Calculated properties

Sr2Sn4TeS5 [C2] / SOGGA (remark: doubtful: it includes the strain energy of another functional's geometry) / alloy formation enthalpy from the Immm parent compounds SrSn₂Te₃ and SrSn₂S₃ 40.76 meV atom⁻¹